crystal; symmetry; method; share of Rashba's pattern in the conduction edge's spins in r2SCAN [%]; valley splitting of the valence edge in r2SCAN [meV]
LiCu2AsS4; I-42m, No. 121; r2SCAN with spin-orbit coupling; 0.00; 0.000